Simulation summary

transition-state theory on rev-vdW-DF2//r2SCAN+rVV10 (no better than guessing on published processes) gives the initial uptake of MoOF4 with no inhibitor on bare Mo(110) versus amorphous SiO2 with 4.1 OH per nm² (precursor at 10 Pa) (remark: this method missed its lab check on sticking probabilities; first steps on ideal surfaces, not a film's selectivity; one patch of a glass that a learned potential made; the slab has a lower form; this approach missed its lab check on selectivity; uptake on Mo(110) may be too high) a log10 of the ratio of the uptake rate on Mo(110) to that on SiO₂ at 250 °C of 0.7, a log10 of the ratio of the uptake rate on Mo(110) to that on SiO₂ at 400 °C of 1.5 and a log10 of the ratio of the uptake rate on Mo(110) to that on SiO₂ at 550 °C of 2.1.